Simulation summary

According to DFT-PBEsol, tetragonal Mn2FeNi (P4/mmm, #123) (remark: doubtful) has a density of states within about 0.2 eV of the Fermi energy of 1.377 states/eV per atom and an average Fermi velocity of 2.643 10⁵ m/s.
According to AM05, orthorhombic CrB4 (Immm, #71) has a density of states within about 0.2 eV of the Fermi energy of 0.099 states/eV per atom.
According to DFT-PBE, cubic Gd3CSb (Pm-3m, #221) (+4.5% [110]/[001] shear strain) (remark: doubtful) has a density of states within about 0.2 eV of the Fermi energy of 0.885 states/eV per atom and a spin polarization near the Fermi level of -29.56 %.
According to DFT-r2SCAN, orthorhombic ZrVSiGe (Pmm2, #25) has a density of states within about 0.2 eV of the Fermi energy of 0.481 states/eV per atom.
At the DFT-PBE level, Ni2In-type Mn2Sn (P6_3/mmc, #194) (uniaxial strain ε = -1% along [1-100]) shows a density of states within about 0.2 eV of the Fermi energy of 0.633 states/eV per atom, a spin polarization near the Fermi level of -6.18 %, a largest atomic spin magnetic moment of 3.018 Bohr magnetons, an elastic strain energy of 0.684 meV per atom and a σ (uniaxial, tension positive) of -1.351 GPa.
According to DFT-r2SCAN, cubic Laves phase HfW2 has a density of states within about 0.2 eV of the Fermi energy of 0.392 states/eV per atom.
At the SCAN level, trigonal TiNb2MoN4 (P-3m1, #164) shows a density of states within about 0.2 eV of the Fermi energy of 0.381 states/eV per atom.
At the revPBE level, Cd2SSe (P4/mmm) (started as P4/mmm) (remark: doubtful) shows a density of states within about 0.2 eV of the Fermi energy of 0.084 states/eV per atom.
According to DFT-PBE, hexagonal MnNiP (P-62m, #189) (-3.6% (0001) biaxial strain, out-of-plane dimension fixed) has a density of states within about 0.2 eV of the Fermi energy of 0.637 states/eV per atom, a spin polarization near the Fermi level of -33.42 % and a largest atomic spin magnetic moment of 2.086 Bohr magnetons.
According to DFT-PBEsol, γ-TiH (P4_2/mmc, #131) has a density of states within about 0.2 eV of the Fermi energy of 0.568 states/eV per atom and an average Fermi velocity of 2.526 10⁵ m/s.
According to DFT-PBEsol, trigonal Co2NCl (P3m1, #156) has a density of states within about 0.2 eV of the Fermi energy of 0.958 states/eV per atom, an average Fermi velocity of 1.462 10⁵ m/s, a spin polarization near the Fermi level of -38.29 % and a largest atomic spin magnetic moment of 1.620 Bohr magnetons.
At the DFT (LDA) level, orthorhombic PdCo3 (Cmmm, #65) shows a density of states within about 0.2 eV of the Fermi energy of 1.186 states/eV per atom, an average Fermi velocity of 2.846 10⁵ m/s, a spin polarization near the Fermi level of -75.34 % and a largest atomic spin magnetic moment of 1.688 Bohr magnetons.
At the DFT (LDA) level, monoclinic OsIrSe4 (P2/m, #10) shows a density of states within about 0.2 eV of the Fermi energy of 1.004 states/eV per atom.
According to vdW-DF-cx, TlNiSb2 (P-4m2) (on the lattice of TlAlSb2) has a density of states within about 0.2 eV of the Fermi energy of 0.592 states/eV per atom, an average Fermi velocity of 3.949 10⁵ m/s, a polycrystalline shear modulus in the Voigt-Reuss-Hill approximation of 6.55 GPa, a VRH Young's modulus of 17.37 GPa, an elastic stiffness coefficient c11 of 49.40 GPa and an elastic stiffness coefficient c12 of 9.88 GPa.
According to DFT-r2SCAN, orthorhombic Co2Pt3Al5 (Cmmm, #65) has a density of states within about 0.2 eV of the Fermi energy of 0.310 states/eV per atom, a spin polarization near the Fermi level of -0.53 % and a largest atomic spin magnetic moment of 1.127 Bohr magnetons.
According to DFT-r2SCAN, PtNi3GeSi3 (Pm) has a density of states within about 0.2 eV of the Fermi energy of 0.307 states/eV per atom.